First-principles data

Task: estimate the HSE06 result for O on N's site next to P on Si's site in beta-Si3N4 (P63/m) (charge +1, spin 1/2, on the N site with 3 Si at a mean 1.73 Å, about Cs symmetry, nucleus: Si with 4 N at 1.70 to 1.78 Å, 2.89 Å from the atom with the most spin, mean of 2 alike) (remark: this charge is never the stable one; the isotropic part lacks core polarization).
Answer: isotropic ²⁹Si hyperfine coupling a 3.40 MHz and axial ²⁹Si hyperfine coupling b (A∥ = a + 2b) -0.47 MHz

Task: estimate the DD-PBE0 on HSE06 geometries result for a complex of an Al substitutional and a Cr interstitial in Si (charge +1, spin 2, about Cs symmetry, nucleus: Si with 4 Si at 2.33 to 2.36 Å, 4.88 Å from the atom with the most spin) (remark: the isotropic part lacks core polarization).
Answer: isotropic ²⁹Si hyperfine coupling a -6.62 MHz and axial ²⁹Si hyperfine coupling b (A∥ = a + 2b) -0.76 MHz

Q: What does r2SCAN on HSE06 geometries give for a complex of substitutional P on the Ge site and a Si monovacancy in zinc-blende Si0.5Ge0.5 (an ordered alloy, charge -1, spin 1, about C3v symmetry, nucleus: Si with 4 Ge at 2.40 to 2.41 Å, 6.23 Å from the atom with the most spin, mean of 6 alike) (remark: the ground state is unsure; the isotropic part lacks core polarization)?
A: The isotropic ²⁹Si hyperfine coupling a is -6.59 MHz and the axial ²⁹Si hyperfine coupling b (A∥ = a + 2b) is -1.18 MHz.

Q: What does r2SCAN on HSE06 geometries give for a vacancy of Si in ZrSiO4 (I41/amd) (charge -1, spin 1/2, about C1 symmetry, nucleus: Si with 4 O at 1.62 to 1.63 Å, 2.94 Å from the atom with the most spin) (remark: the state is in doubt; the isotropic part lacks core polarization)?
A: The isotropic ²⁹Si hyperfine coupling a is -0.14 MHz and the axial ²⁹Si hyperfine coupling b (A∥ = a + 2b) is -0.48 MHz.

Q: What does PBEsol on HSE06 geometries give for a complex of substitutional N on the O site and substitutional N on the O site in alpha-quartz SiO2 (charge +1, spin 1/2, about C1 symmetry, nucleus: Si with 3 O at 1.59 to 1.62 Å and 1 N at 1.85 Å, 2.79 Å from the atom with the most spin) (remark: the isotropic part lacks core polarization)?
A: The isotropic ²⁹Si hyperfine coupling a is 14.2 MHz and the axial ²⁹Si hyperfine coupling b (A∥ = a + 2b) is 0.46 MHz.

Q: What does PBEsol on HSE06 geometries give for a complex of antisite C on the Si sublattice and a H interstitial in 4H-SiC (4H polytype, charge 0, spin 1/2, on the hexagonal site of Si, about Cs symmetry, nucleus: Si with 4 C at 1.88 to 1.94 Å, 3.05 Å from the atom with the most spin, mean of 2 alike) (remark: the isotropic part lacks core polarization)?
A: The isotropic ²⁹Si hyperfine coupling a is -25.0 MHz and the axial ²⁹Si hyperfine coupling b (A∥ = a + 2b) is -1.51 MHz.

Q: What does r2SCAN on HSE06 geometries give for a complex of substitutional C on the N site and a N monovacancy in sinoite (Si2N2O) (charge +3, spin 1/2, about C1 symmetry, nucleus: Si with 1 O at 1.62 Å, 2 N at 1.70 to 1.73 Å and 1 C at 1.85 Å, 1.85 Å from the atom with the most spin) (remark: the isotropic part lacks core polarization)?
A: The isotropic ²⁹Si hyperfine coupling a is 29.3 MHz and the axial ²⁹Si hyperfine coupling b (A∥ = a + 2b) is -0.43 MHz.